{"compound": "orthorhombic Mg3SeS2", "space_group": "Immm", "method": "r2SCAN", "electron effective mass along the b axis [m_e]": 0.33, "m_e* along a [m_e]": 0.35, "electron m* (∥ c) [m_e]": 0.35}
{"compound": "orthorhombic intermetallic LaNiAuAl5", "space_group": "Imm2", "method": "r2SCAN", "mean atomic volume [A^3/atom]": 18.2}
{"compound": "hexagonal AlZr4N2S", "space_group": "P-6m2", "method": "r2SCAN", "theoretical band gap E_g [eV]": 0.00}
{"compound": "RhZn2Ga", "space_group": "P63/mmc", "method": "r2SCAN", "enthalpy of formation [eV/atom]": -0.37}